Formula	Space group	Case	Method	Remark	CBM effective mass [m0]	expt.
Pb<sub>2</sub>GeSi<sub>3</sub>C<sub>6</sub>	P31m, no. 157	-	LAK	-	0.45	-
Hf2ZrTiS8	C2/m	sheet, 1 layer	PBE+D3(BJ)	-	0.52	-
Sc<sub>2</sub>Ga<sub>4</sub>YAlN<sub>8</sub>	I-4m2, no. 119	-	DFT (PBEsol)	-	0.25	-
MgSnPbBr<sub>6</sub>	P312, no. 149	-	LDA+SOC	-	0.33	-
Sn<sub>2</sub>Ge<sub>6</sub>S<sub>3</sub>Se<sub>5</sub>	-	2D sheet	DFT (PBEsol)	-	0.24	-
AgHgTeI	Pmma	-	DFT (PBEsol)	-	0.28	-
Ga<sub>2</sub>TeSe	R3m, no. 160	2D sheet, number of layers: 1	revPBE+D3(BJ)	-	0.16	-
In<sub>6</sub>P<sub>5</sub>As	Cm, no. 8	-	DFT (PBE)	-	0.04	-
InAl3P4	Cm	-	DFT (PBE)	-	0.41	-
CrGaS2Br2	Pmm2	-	DFT (PBE)	doubtful	0.31	-
Mg2Hg3ZnTe6	Cm	-	DFT (LDA)	-	0.04	-
As<sub>2</sub>Se<sub>3</sub>	C2/m, no. 12	-	revPBE+D3(BJ)	-	0.21	As2Se3 (phase not stated): electron mass = 0.36 m_e
HfZrSi<sub>2</sub>O<sub>8</sub>	Pm, no. 6	-	DFT (PBE)	-	1.94	-
Bi2Sb2Te5Se	Cm	-	DFT (PBE)	-	0.12	-
Sc<sub>2</sub>AlInO<sub>6</sub>	R3, no. 146	-	DFT (PBEsol)	-	0.49	-
YScGa<sub>2</sub>O<sub>6</sub>	R3, no. 146	-	DFT (PBE)	-	0.40	-
InBN<sub>2</sub>	P3m1, no. 156	-	PW91	-	0.16	-
ScGaP2O8	P-4	-	mBJ	doubtful	7.47	-
CsRb3Cl4	Im-3m	-	DFT (r2SCAN)	-	0.37	-
Li<sub>8</sub>Se<sub>3</sub>S	Pm-3m, no. 221	-	DFT (PBEsol)	-	0.37	-
ZrTiSi<sub>2</sub>N<sub>4</sub>O<sub>2</sub>	P1, no. 1	-	DFT (PBEsol)	-	2.47	-
PbSi<sub>3</sub>GeC<sub>5</sub>	R3m, no. 160	-	r2SCAN+rVV10	-	0.33	-
Hf<sub>2</sub>ZrS<sub>6</sub>	C2/m, no. 12	2D sheet, 2 ML	PBE+D3(BJ)	doubtful	0.46	-
ZnSnO3	C2/m	-	DFT (PBEsol)	-	0.20	-
Cs2Y2Hg2Se5S	Amm2	-	vdW-DF-cx	-	0.25	-
As<sub>4</sub>S<sub>3</sub>Se<sub>3</sub>	Cm, no. 8	-	DFT (LDA)	-	0.16	-
AuGaO<sub>3</sub>	Cc, no. 9	-	DFT (PBEsol)	-	1.66	-
SnZnTe<sub>2</sub>	R3m, no. 160	2D sheet, 2 ML	PBE+D3(BJ)	doubtful: the gap is so narrow that the bands may be inverted	0.33	-
MgCd<sub>2</sub>Te<sub>3</sub>	Cm, no. 8	-	LAK	-	0.14	-
hexagonal Li<sub>3</sub>Sb	-	-	DFT (LDA)	-	0.27	-
Cs<sub>2</sub>PbCdBr<sub>5</sub>Cl	Pmmm, no. 47	-	DFT (r2SCAN)	-	0.35	-
CdAlGaSe<sub>4</sub>	I-4, no. 82	-	DFT (r2SCAN)	-	0.19	-